Simulation summary

amorphous ternary oxide containing gallium and zinc in a mole ratio of 1 to 1, O atom (bonded to 1 Ga and 2 Zn; 3.62 Å from the defect) at interstitial H (charge -1; as a hydroxyl; nearest metals Zn at 2.4 Å, Zn at 2.5 Å, Ga at 2.6 Å, Ga at 2.8 Å and Zn at 3.0 Å) by r2SCAN (remark: such values missed their lab check; a learned potential made the glass; metals trap two of the electrons; includes a lasting rearrangement of the glass; the sign means little, as η is near 1) → electric quadrupole coupling constant C_Q of the O-17 nucleus 4.82 MHz, EFG asymmetry parameter η 0.92
amorphous In-Zn oxide (In:Zn = 2:1), O atom (bonded to 4 In at 2.10 to 2.61 Å), defect-free, quenched sample 8 by HSE06 on r²SCAN geometries (remark: such values missed their lab check; a learned potential made the glass) → electric quadrupole coupling constant C_Q of the O-17 nucleus -1.98 MHz
amorphous ternary oxide containing indium and gallium in a mole ratio of 1 to 1, O atom (bonded to 3 In; 3.32 Å from the defect) at an O vacancy with one H 4.3 Å away (charge -1; as H on metal; the missing O was bonded to 1 In and 2 Ga; the metals nearest to the vacant site are Ga at 1.6 Å, Ga at 1.7 Å, In at 1.8 Å, Ga at 2.7 Å and Ga at 4.2 Å) by HSE06 on r²SCAN geometries (remark: such values missed their lab check; a learned potential made the glass; metals trap two of the electrons, and in HSE06 such forms are almost never as stable as charge +1) → electric quadrupole coupling constant C_Q of the O-17 nucleus 4.86 MHz
amorphous ternary oxide containing indium and gallium in a mole ratio of 1 to 5, O atom (bonded to 3 Ga at 1.89 to 1.94 Å), defect-free, quenched sample 5 by HSE06 on r²SCAN geometries (remark: such values missed their lab check; a learned potential made the glass) → electric quadrupole coupling constant C_Q of the O-17 nucleus 3.98 MHz
amorphous Ga₂O₃ (a-Ga₂O₃), O atom (bonded to 3 Ga; 2.74 Å from the defect) at an O vacancy (charge 0; the missing O was bonded to 3 Ga; nearest metals Ga at 1.4 Å, Ga at 1.5 Å, Ga at 2.8 Å, Ga at 3.2 Å and Ga at 3.3 Å) by LAK on r²SCAN geometries (remark: such values missed their lab check; a learned potential made the glass) → electric quadrupole coupling constant C_Q of the O-17 nucleus 5.69 MHz
non-crystalline In–Ga–Zn oxide with [In]:[Ga]:[Zn] = 2:1:2, O atom (bonded to 1 In, 1 Ga and 2 Zn; 2.95 Å from the defect) at an O vacancy holding one H (charge -1; as H on metal; the missing O was bonded to 2 In and 1 Ga; nearest metals Ga at 1.6 Å, In at 1.6 Å, In at 2.8 Å, Ga at 3.2 Å and Zn at 3.5 Å) by LAK on r²SCAN geometries (remark: such values missed their lab check; a learned potential made the glass; it may ionize in a larger cell; metals trap two of the electrons, and in HSE06 such forms are almost never as stable as charge +1) → electric quadrupole coupling constant C_Q of the O-17 nucleus 3.38 MHz
amorphous ternary oxide containing indium and gallium in a mole ratio of 2 to 1, O atom (bonded to 3 In and 1 Ga at 1.86 to 2.41 Å), defect-free, quenched sample 4 by r2SCAN (remark: such values missed their lab check; a learned potential made the glass) → electric quadrupole coupling constant C_Q of the O-17 nucleus 2.99 MHz, EFG asymmetry parameter η 0.46
amorphous In-Zn oxide (In:Zn = 5:1), O atom (bonded to 3 In and 1 Zn; 3.71 Å from the defect) at interstitial H (charge -1; as H on metal; nearest metals In at 1.9 Å, In at 2.0 Å, In at 2.8 Å, Zn at 3.0 Å and In at 3.2 Å) by HSE06 on r²SCAN geometries (remark: such values missed their lab check; a learned potential made the glass; usually not the lowest form at this charge; includes a lasting rearrangement of the glass) → electric quadrupole coupling constant C_Q of the O-17 nucleus 2.15 MHz
non-crystalline In–Ga–Zn oxide with [In]:[Ga]:[Zn] = 3:2:1, O atom (bonded to 3 Ga; 3.56 Å from the defect) at an O vacancy (charge 0; the missing O was bonded to 3 In; nearest metals In at 1.7 Å, In at 2.0 Å, In at 2.3 Å, Ga at 3.0 Å and Ga at 3.5 Å) by r2SCAN (remark: such values missed their lab check; a learned potential made the glass) → electric quadrupole coupling constant C_Q of the O-17 nucleus 5.49 MHz, EFG asymmetry parameter η 0.39
amorphous ternary oxide containing gallium and zinc in a mole ratio of 1 to 5, O atom (neighbours Ga at 1.81 Å (which has 4 O), Zn at 1.87 Å (4 O), Zn at 1.91 Å (4 O); 3.98 Å from the defect) at an O vacancy holding one H (charge +1; as H on metal; the missing O was bonded to 4 Zn; nearest metals Zn at 1.6 Å, Zn at 2.0 Å, Zn at 2.1 Å, Zn at 2.9 Å and Zn at 3.5 Å) by LAK on r²SCAN geometries (remark: such values missed their lab check; a learned potential made the glass) → electric quadrupole coupling constant C_Q of the O-17 nucleus 3.60 MHz, EFG asymmetry parameter η 0.32
non-crystalline In–Ga–Zn oxide with [In]:[Ga]:[Zn] = 3:1:2, O atom (bonded to 3 In and 1 Ga; 3.61 Å from the defect) at interstitial H (charge -1; as a hydroxyl; nearest metals In at 2.5 Å, In at 2.6 Å, Zn at 2.6 Å, Zn at 2.7 Å and Zn at 2.7 Å) by HSE06 on r²SCAN geometries (remark: such values missed their lab check; a learned potential made the glass; metals trap two of the electrons, and in HSE06 such forms are almost never as stable as charge +1; includes a lasting rearrangement of the glass) → electric quadrupole coupling constant C_Q of the O-17 nucleus -2.14 MHz
non-crystalline In–Ga–Zn oxide with [In]:[Ga]:[Zn] = 5:1:6, O atom (bonded to 2 In, 1 Ga and 1 Zn; to 3 In and 1 Zn without the defect; 3.62 Å from the defect) at interstitial H (charge +1; as a hydroxyl; nearest metals Ga at 2.4 Å, In at 2.6 Å, Zn at 2.9 Å, In at 3.1 Å and In at 3.2 Å) by LAK on r²SCAN geometries (remark: such values missed their lab check; a learned potential made the glass) → electric quadrupole coupling constant C_Q of the O-17 nucleus 2.42 MHz
amorphous In-Ga-Zn oxide (In:Ga:Zn = 1:4:1), O atom (bonded to 1 In and 2 Ga; to 1 In and 3 Ga without the defect; 2.10 Å from the defect) at an O vacancy holding two H (charge 0; as two H on metals; the missing O was bonded to 1 In, 1 Ga and 2 Zn; nearest metals Zn at 1.9 Å, Zn at 2.0 Å, In at 2.2 Å, Ga at 2.3 Å and Ga at 3.6 Å) by LAK on r²SCAN geometries (remark: such values missed their lab check; a learned potential made the glass; includes a lasting rearrangement of the glass) → electric quadrupole coupling constant C_Q of the O-17 nucleus 5.34 MHz
amorphous ternary oxide containing indium and gallium in a mole ratio of 1 to 2, O atom (neighbours Ga at 1.86 Å (which has 5 O), Ga at 1.98 Å (4 O), In at 2.07 Å (5 O); 2.44 Å from the defect) at interstitial H (charge -1; as H on metal; nearest metals Ga at 1.6 Å, Ga at 2.0 Å, Ga at 2.9 Å, Ga at 3.0 Å and In at 3.1 Å) by r2SCAN (remark: such values missed their lab check; a learned potential made the glass; usually not the lowest form at this charge) → electric quadrupole coupling constant C_Q of the O-17 nucleus 6.04 MHz, EFG asymmetry parameter η 0.12
amorphous ternary oxide containing gallium and zinc in a mole ratio of 1 to 2, O atom (bonded to 1 Ga and 2 Zn at 1.83 to 1.85 Å), defect-free, quenched sample 7 by r2SCAN (remark: such values missed their lab check; a learned potential made the glass) → electric quadrupole coupling constant C_Q of the O-17 nucleus 5.44 MHz, EFG asymmetry parameter η 0.32
non-crystalline In–Ga–Zn oxide with [In]:[Ga]:[Zn] = 2:3:1, O atom (bonded to 1 In and 2 Ga; 3.97 Å from the defect) at an O vacancy holding two H (charge +2; as one H on metal and a hydroxyl; the missing O was bonded to 1 In and 2 Ga; nearest metals Ga at 1.9 Å, In at 1.9 Å, Ga at 3.1 Å, Ga at 3.2 Å and Ga at 3.6 Å) by LAK on r²SCAN geometries (remark: such values missed their lab check; a learned potential made the glass; includes a lasting rearrangement of the glass) → electric quadrupole coupling constant C_Q of the O-17 nucleus 4.06 MHz